DFT results

Calculations on the elementary step AlHF2* → AlF2* + H* at the Al/Rh-terminated (110) surface of RhAl with rev-vdW-DF2 (remark: this method puts whole depositions too far uphill) yield a reaction energy for separately adsorbed reactants and products of -0.01 eV.
With rev-vdW-DF2, we obtain for cyclo[CCHCHCHCHCH] adsorbed on Si-terminated C54-TiSi2(111) precovered with 18.4 Si per nm² (surface cell area 1.36 nm²) (remark: the surface itself rearranges; the layer rearranges into a lower form than its reference; an adsorbed state may be short-lived; the layer is metastable) an adsorbate net charge from Bader charge analysis of -0.68 e, a change in surface work function after adsorption of -0.08 eV and a highest unscaled harmonic adsorbate frequency ω_max of 3098 cm^-1.
Calculations on Re on the Si site (ReSi) in beta-Si3N4 (total spin moment of 0 μB in the -3 charge state and 1 μB in the -4 charge state) with DFT-r2SCAN (remark: one charge is never the lowest (negative U); an unsure charge correction) yield a generalized coordinate change ΔQ, charge states -3/-4 of 3.08 amu^½ Å and a maximum atomic displacement between charge states -3 and -4 of 0.43 Å.
Calculations on the reaction Ru(CH2CHCHCH)(PhEt)* → Ru(PhEt)* + CH2CHCHCH* on Ru(10-11) (PhEt: ethylbenzene) with harmonic transition-state theory on optB88-vdW//rev-vdW-DF2 (remark: the same calculation in rev-vdW-DF2 missed its lab check on barriers; the saddle has no imaginary mode on a rigid slab; the barrier may be too low, as DFT didn't follow the whole path) yield a log10 of the forward rate constant in s⁻¹ at 200 °C of 9.4, a log10 of the forward rate constant in s⁻¹ at 300 °C of 10.1, a log10 of the forward rate constant in s⁻¹ at 400 °C of 10.5 and a 300 °C reverse rate constant per site at unit coverages, log10(k/s⁻¹) of 6.2.
Calculations on the ligand transfer F* + TiCl4 → Cl* + TiFCl3, which hands Cl to a top Zn atom (originally bonded to 4 F and 1 O; already with 1 Cl in place of as many F) on fluorinated ZnO(10-10) in the wurtzite structure, 11.9×10¹⁴ F/cm² (1.34 nm² surface cell) with HSE06-D3(BJ)//r2SCAN+rVV10 (remark: not checked against measurements; the surface is metastable, as it has a lower form) yield an adsorption energy E_ads prior to reaction, with negative values for exothermic adsorption of -0.75 eV, an energy of reaction between the separated reactants and the separated products of -0.69 eV, an energy of reaction from the isolated reactants to the adsorbed products, without desorption of -1.57 eV and a product desorption energy of 0.87 eV.
Calculations on the reaction [C5H9O2]* + Ru(EtCp)2 → EtCp* + [C5H9O2]Ru(EtCp) (Ru(EtCp)2 = bis(ethylcyclopentadienyl)ruthenium) at a full inhibitor layer of pivalic acid (bound by tBuCOOH + OH* → C5H9O2* + H2O; 0.7 per nm²) on methylated amorphous SiO2 with 2.8 × 10¹⁴ Si-CH3/cm² and 1.4 × 10¹⁴ OH/cm² (SiOCH model) (1.45 nm² slab cell, gas phase at 10 Pa) with transition-state theory on r2SCAN+rVV10 (remark: not checked against measurements; a higher saddle may lie on the way; from a constrained structure, not a true saddle; one patch of a glass that a learned potential made; the slab may have a lower form; with estimated vibrations) yield a log10 of the site-normalised net rate (s⁻¹) at 150 °C, parallel reactions not considered of -43.7, a log10 of the site-normalised net rate (s⁻¹) at 250 °C, parallel reactions not considered of -35.6 and a log10 of the site-normalised net rate (s⁻¹) at 350 °C, parallel reactions not considered of -30.0.
With rev-vdW-DF2//r2SCAN+rVV10, we obtain for the reaction MoCl5 → MoCl4* + Cl* at a full inhibitor layer of butylphosphonic acid (bound by BuPO3H2 → PC4H10O3* + ½ H2; 5.4 per nm²) on bare W(110) (1.48 nm² cell) (remark: not checked against measurements; an unconfirmed saddle) an E_TS relative to the separated reactants of -0.47 eV and a change in transition-state energy on inhibition, inhibited minus uninhibited, most favourable site on each surface of 5.67 eV.
With r2SCAN+rVV10//rev-vdW-DF2, we obtain for the reaction MoO2(acac)2(g) + 1/3 HCOOH(g) → Mo(s) + 11/3 CH3CHO(g) + 3 CO(g) (acac: acetylacetonate) (remark: this method missed its lab check, putting depositions too far uphill) an electronic energy change of the reaction, ΔE of 7.21 eV, a Gibbs reaction energy at 200 °C, all gases at 1 bar each of 2.48 eV, a Gibbs reaction energy at 300 °C, all gases at 1 bar each of 1.59 eV and a Gibbs reaction energy at 400 °C, all gases at 1 bar each of 0.72 eV.
With RPBE + Boltzmann transport, we obtain for D023 Al3Zr (D0_23 structure) (remark: the same calculation in r2SCAN missed its lab check) an electron mean free path in the a direction at 295 K, as the ρλ product over the electron-phonon resistivity of 18.2 nm, a c-axis electron mean free path at 295 K, ρλ/ρ_ph of 17.1 nm, an electron mean free path along [100], weighted by contribution to the current, at 295 K of 19.1 nm and a λ_e along c (current-weighted, T = 295 K) of 18.5 nm.
With G0W0 from r2SCAN + r2SCAN relaxation energies, we obtain for Bi on the Zr site (BiZr) in m-ZrO2 (remark: spin-orbit coupling matters here, and is left out; the host's gap may be too narrow; not converged with the cell's size; not checked against measurements) a trap level E_t − E_v (+/-) of 1.90 eV.
Calculations on a Ga atom (with a share of the trapped electrons; neighbours O at 1.82, 1.85 and 1.88 Å; nearest metal In at 2.65 Å; 1.9 Å from the defect) at an O vacancy holding one H (charge -1; as H on metal; the missing O was bonded to 2 In and 1 Ga; nearest metals Ga at 1.9 Å, In at 2.0 Å, In at 2.2 Å, Zn at 3.3 Å and Zn at 3.4 Å) in amorphous InGaZnO4 with a low mass density of 4.75 g cm⁻³ with HSE06 on r2SCAN geometries (remark: such values missed their lab check; a learned potential made the glass; the structure isn't a minimum in HSE06; metals trap two of the electrons, and in HSE06 such forms are almost never as stable as charge +1) yield a quadrupole interaction constant C_Q of the ⁷¹Ga nucleus of 11.7 MHz and a η (EFG) of 0.65.
Calculations on the gas-phase reaction Hf(NEt2)4 → HfH(NEt2)3 + EtN=CHMe with transition-state theory on ωB97M(2)//PBE0-D3(BJ) (remark: not checked against measurements) yield a log10 of the high-pressure-limit rate constant in s⁻¹ at 200 °C of -6.0, a log10 of the high-pressure-limit rate constant in s⁻¹ at 300 °C of -2.7 and a log10 of the high-pressure-limit rate constant in s⁻¹ at 400 °C of -0.3.
With DFT-PBEsol, we obtain for wurtzite AlN doped with 33.3% Gd on the cation sites ((0001) film, equibiaxial strain -2%, one SQS realization, cell contents Al32Gd16N48) (remark: not checked against measurements) a stiffened longitudinal acoustic velocity along c of 6.89 km/s.
With CCSD(T)//ωB97X-D3(BJ), we obtain for MoCl4 + AlH3 → MoHCl3 + AlH2Cl (gas-phase ligand exchange) (remark: not checked against measurements) a reaction enthalpy ΔH_r (298 K) of -63.1 kJ mol⁻¹.
Calculations on a C atom (in CH3; bonded to 3 H, and to 3 Co of the surface; one of 2 alike) of reacted InMe3 (split into CH3In (on Co) and 2 × CH3 (on Co)) on bare Co(0001) slab (surface concentration Γ = 1.19 nm⁻²) with r2SCAN ΔSCF on r2SCAN+rVV10 geometries (remark: its lab check passed, but had no case like this; other products may be lower) yield an E_B(C 1s) (E_F = 0, calibrated to one experimental line) of 283.87 eV.
Calculations on the reaction IrCl3* + H* → IrCl2* + HCl* on the Ir(111) surface with r2SCAN+rVV10//rev-vdW-DF2 (remark: this method puts whole depositions too far uphill; a bond is so stretched that an adsorbate may be little more than its pieces) yield a reaction energy for separately adsorbed reactants and products of 1.01 eV.
Calculations on the gas-phase reaction ZnH(NH2) → Zn(NH2) + H with CCSD(T)//PBE0-D3(BJ) yield a bond dissociation energy at 298 K (as an enthalpy) of 350.5 kJ mol⁻¹.
With HSE06 ΔSCF on r2SCAN+rVV10 geometries, we obtain for a C atom (in C6H10; bonded to 2 C, and to Cl of the surface) of reacted 3-hexyne (turned into C6H10Cl (with Cl from the slab, on Si)) on (2×1)-reconstructed Si(100) surface with each dimer atom capped by one Cl (surface concentration Γ = 0.85 nm⁻²) (remark: other products may be lower) a C 1s binding energy (referenced to the vacuum level of the adsorbate-free surface, calibrated to one measured line) of 290.91 eV.
With r2SCAN+rVV10, we obtain for SnO2(110) (rutile, initially clean) following 1:2 O-to-Cl exchange of 2.3 O/nm² (1.29 nm² surface cell) (remark: from a provisional projection; sensitive to the slab's thickness) a baseline mean ICOHP per surviving Sn–O back bond, prior to modification, surface Sn that goes on to bond 1 added Cl of -4.54 eV and an avg. ICOHP (Sn–O back bonds, intact), after modification, surface Sn bound to 1 added Cl of -4.60 eV.
With r2SCAN+rVV10, we obtain for wurtzite ZnO doped with 58.3% Mg on the cation sites (stress-free, single Mg28Zn20O48 special quasirandom structure, lowest-barrier path found without constraints for polarization reversal in 48 formula units) (remark: not checked against measurements; its saddle is one of uniform reversal) a ferroelectric switching barrier of 23.6 meV per formula unit.
With PW6B95-D3(BJ)//ωB97X-D3(BJ), we obtain for the gas-phase reaction HfCl4 + SiH3OSiOSiH3 → Hf(SiCl(OSiH3)2)Cl3 (second reactant: a molecular model of a twofold Si, which is a silylene; surface modeled: silica) (remark: not checked against measurements) an enthalpy of the singlet transition state for step 1 of 2 relative to the separated reactants at 298 K of -50.5 kJ mol⁻¹.
Calculations on SrPdIn2 (Cmcm) (r2SCAN-relaxed structure, a < c < b) with r2SCAN + spin-orbit coupling yield an areal ballistic conductance for transport normal to the (111) plane of 0.395 ×10¹⁵ S/m².
With HSE06+rVV10 on r2SCAN+rVV10 geometries, we obtain for one Pd atom on a free-standing 1H-MoSe2 sheet missing one complete MoSe_6 trigonal prism (remark: the same calculation in r2SCAN+rVV10 missed its lab check; includes a lasting relaxation of the sheet; the empty opening is metastable) a maximum binding energy over all sites, relative to the free atom (positive = bound) of 4.61 eV, a saddle-point energy for permeation relative to the free atom of -3.67 eV, a relative energy of the deepest site (zero: adatom on pristine sheet) of -2.54 eV and a transition-state energy for passing through the sheet, relative to an adatom on the pristine sheet of -1.59 eV.
With DFT-r2SCAN, we obtain for an O atom (bonded to 4 Zn at 1.94 to 2.36 Å) in amorphous indium-zinc oxide (1:5 In:Zn) (quenched sample no. 1, free of defects) (remark: such values missed their lab check; a learned potential made the glass) a NQCC C_Q for ¹⁷O of -2.38 MHz and a η (EFG) of 0.54.